Calculated properties

| Compound | Symmetry | Case | Method | Net spin on all the Hf atoms [electrons] | Net spin on all the O atoms [electrons] |
|---|---|---|---|---|---|
| monoclinic HfO2 | P21/c | oxygen divacancy, defect charge -1, S = 1/2, O positions (4 × Hf, d_avg = 2.20 Å) and (4 × Hf, d_avg = 2.20 Å), approx. point symmetry -1 (Ci) | PBEsol on HSE06 geometries | 0.73 | 0.27 |